First-principles data

1. UAs (Pm-3m): r2SCAN meta-GGA elastic constant (C11) 191 GPa, elastic constant (C12) 59.2 GPa, elastic constant (C44) 26.6 GPa
2. VCrMnS₄ (Cm, no. 8): r2SCAN meta-GGA elastic constant (C44) 51.5 GPa, elastic constant (C55) 48.9 GPa, elastic constant (C66) 53.1 GPa, elastic constant (C15) -6.5 GPa, elastic constant (C25) -2.5 GPa, elastic constant (C35) 7.7 GPa